Calculated properties

Sn4SiS6 [Cc, no. 9] was studied in HSE06, where its theoretical least direct gap equals 1.79 eV.
α-Ge3N4 was studied in r2SCAN, where its energy of formation equals -0.14 eV per atom. Measurements on Ge3N4 (phase not stated) find a formation enthalpy of -0.0935 eV/atom (298 K).
YCuIn2 [I4/mmm, no. 139] was studied in r2SCAN, where its product of λ and the phonons' mean square energy in r2SCAN equals 50 meV² and its logarithmic mean energy of the phonons that couple in r2SCAN equals 10.3 meV.
Al2TeS2 [I41md, no. 109] was studied in Boltzmann equation in r2SCAN+rVV10, where its share of the lattice thermal conductivity that is tunnelling between modes at 300 K by the Boltzmann equation in r2SCAN equals 1.86 %, its ratio of the best direction's lattice thermal conductivity to the worst's at 300 K by the Boltzmann equation in r2SCAN equals 1.08, its lattice thermal conductivity in its worst direction at 300 K by the Boltzmann equation in r2SCAN equals 5.25 W/(m K), its mean width of the phonons, as a share of their frequency, at 300 K by the Boltzmann equation in r2SCAN equals 0.94 % and its mean lattice thermal conductivity at 300 K by the Boltzmann equation in r2SCAN equals 5.38 W/(m K).
Within HSE06, K2MnSe2 [Ibam, no. 72] is found to have a theoretical band gap of 3.27 eV.
Within r2SCAN, Zr4Si3Sb5 [P-4m2, no. 115] is found to have an energy of formation of -0.62 eV per atom.
SrPtZn [Pnma, no. 62] was studied in r2SCAN, from the Fermi surface, where its mean plasma frequency equals 4.12 eV.
LaZrSbO6 [P312, no. 149] was studied in r2SCAN, where its volume equals 14.5 Å³ per atom.
Within r2SCAN, CaTi(BO3)2 [R-3, no. 148] is found to have a density of 3.27 g/cm³, an energy above competing phases of 7 meV/atom and a cohesive energy of 6.66 eV/atom.
K3Ca(BO3)2 [P-3m1, no. 164] was studied in r2SCAN, where its density equals 2.48 g/cm³, its energy above competing phases equals 27 meV/atom, its cohesive energy equals 5.23 eV/atom and its states at Fermi level equals 0.39 per eV per atom.
Ca4Nb2O9 [P-3c1, no. 165] was studied in G0W0@r2SCAN (with r2SCAN's spin-orbit coupling added), where its theoretical least direct gap by G0W0 with spin-orbit coupling equals 6.37 eV and its theoretical excess of the least direct gap over the band gap by G0W0 with spin-orbit coupling equals 0.00 eV.
Within r2SCAN, LaZnAl [C2/m] is found to have a resistivity at 300 K of a square wire 8 nm wide in r2SCAN, with any correction for spin-orbit coupling of 79.4 μΩ cm, a Drude lifetime of the electrons at 300 K in r2SCAN, with any correction for spin-orbit coupling of 15.5 fs, a phonon-limited resistivity at 77 K by Ziman's formula in r2SCAN, with any correction for spin-orbit coupling of 10.47 μΩ cm, a plasma energy in r2SCAN of 2.31 eV, a rise of the phonon-limited resistivity with temperature at 300 K in r2SCAN, with any correction for spin-orbit coupling of 0.357 % per K and a ratio of the highest to the lowest resistivity by direction in r2SCAN, with any correction for spin-orbit coupling of 1.57.
Li5BiO5 [C2/m] was studied in r2SCAN, where its net moment equals 0.00 μB per atom.
ordered InAs0.25P0.75 [Amm2, no. 38] (temperature: 300) was studied in HSE06, where its lattice thermal conductivity in its best direction at 300 K by the Boltzmann equation in HSE06 equals 43.97 W/(m K), its mean lattice thermal conductivity with one isotope of each element at 300 K by the Boltzmann equation in HSE06 equals 41.38 W/(m K), its share of the heat-carrying phonons' scattering that is by four-phonon collisions at 300 K by the Boltzmann equation in HSE06 equals 25.1 %, its free path beyond which half of the heat is carried at 300 K by the Boltzmann equation in HSE06 equals 752.6 nm, its lattice thermal conductivity along a at 300 K by the Boltzmann equation in HSE06 equals 43.97 W/(m K) and its lattice thermal conductivity along b at 300 K by the Boltzmann equation in HSE06 equals 39.28 W/(m K).
Within r2SCAN, SrCu2GeSe4 [Ama2] is found to have a lattice thermal conductivity in its best direction at 300 K by the Boltzmann equation in r2SCAN of 1.49 W/(m K), a mean lattice thermal conductivity with one isotope of each element at 300 K by the Boltzmann equation in r2SCAN of 1.32 W/(m K), a share of the heat-carrying phonons' scattering that is by four-phonon collisions at 300 K by the Boltzmann equation in r2SCAN of 6.8 %, a free path beyond which half of the heat is carried at 300 K by the Boltzmann equation in r2SCAN of 30.8 nm, a lattice thermal conductivity along a at 300 K by the Boltzmann equation in r2SCAN of 1.44 W/(m K) and a lattice thermal conductivity along b at 300 K by the Boltzmann equation in r2SCAN of 1.00 W/(m K).
InSe3 [P1, no. 1] was studied in r2SCAN, where its bulk modulus equals 13 GPa.
Within HSE06, MgSn(BO3)2 [R-3, no. 148] is found to have a lattice thermal conductivity along a at 300 K by the Boltzmann equation in HSE06 of 15.94 W/(m K), a lattice thermal conductivity along b at 300 K by the Boltzmann equation in HSE06 of 15.94 W/(m K), a lattice thermal conductivity along c at 300 K by the Boltzmann equation in HSE06 of 10.72 W/(m K), a free path beyond which half of the heat is carried at 300 K by the Boltzmann equation in HSE06 of 51.1 nm, a mean lattice thermal conductivity with one isotope of each element at 300 K by the Boltzmann equation in HSE06 of 14.84 W/(m K) and a share of the heat-carrying phonons' scattering that is by four-phonon collisions at 300 K by the Boltzmann equation in HSE06 of 3.3 %.
Within derived from AMSET without the carriers' screening of phonons (r2SCAN's bands fitted to HSE06's, with spin-orbit coupling), and from the phonons' Boltzmann equation (r2SCAN), LaVN3 [P21/c] (temperature: 900, bands: hse06, carriers: electrons, doping: 19) is found to have a peak figure of merit with electrons at 900 K for the lattice scaled from 300 K of 0.075.
Within r2SCAN+U, pyrophanite (MnTiO3) [R-3, no. 148] is found to have a largest atomic moment of 4.16 μB, a magnetisation of 0.00 T and a lead of parallel spins over the best other order of -29 meV per magnetic atom. Experiment gives MnTiO3 (R-3) an ordered moment of 4.55 μB (I, for Mn, neutron diffraction).
Within HSE06, CsNdHgSe3 [Cmcm] (remark: 4f levels left out) is found to have a theoretical band gap of 2.27 eV.
ν-DyBO3 [P-1] was studied in HSE06 (remark: 4f levels left out), where its theoretical band gap equals 7.27 eV.
Within HSE06, SrAlF5 [P21/c, no. 14] is found to have a theoretical band gap of 9.92 eV.
Rb3LaSb2O6 [P-3m1, no. 164] was studied in r2SCAN+rVV10, where its bulk modulus equals 41 GPa.
ordered Hf1.5Zr0.5N [C2/m, no. 12] was studied in r2SCAN, where its density equals 11.52 g/cm³, its energy above competing phases equals 9 meV/atom, its cohesive energy equals 7.08 eV/atom and its states at Fermi level equals 0.73 per eV per atom.